Calculated properties

compound, symmetry, functional, refractive index at 589 nm (at 24° from c), refractive index at 589 nm (nearly perpendicular to the ac plane), refractive index at 589 nm (at 28° from a)
Bi7Nb3O18, "P1, No. 1", r2SCAN shifted to the HSE06 gap, 2.42, 2.47, 2.50